First-principles data

reaction Rh(acac)(CO)2(g) + 3 HCOOH(g) → Rh(s) + 10 CO(g) + 13/2 H2(g), acac: acetylacetonate by RPBE//rev-vdW-DF2 (remark: this method missed its lab check, putting depositions too far uphill) -> electronic reaction energy 10.37 eV, reaction free energy with each gas at 1 bar (200 °C) 0.21 eV, reaction free energy with each gas at 1 bar (300 °C) -1.52 eV, reaction free energy with each gas at 1 bar (400 °C) -3.25 eV
reaction 2 Ru(Me-amd)2(CO)2(g) + 3 SiH4(g) → Ru2Si3(s) + 4 CH3NCCH2(g) + 2 C2H4(g) + 4 CO(g) + 4 H2(g) + 4 NH3(g), Me-amd: N,N'-dimethylacetamidinate by rev-vdW-DF2 (remark: this method missed its lab check, putting depositions too far uphill) -> electronic reaction energy 6.24 eV, reaction free energy with each gas at 1 bar (200 °C) -3.42 eV, reaction free energy with each gas at 1 bar (300 °C) -5.29 eV, reaction free energy with each gas at 1 bar (400 °C) -7.15 eV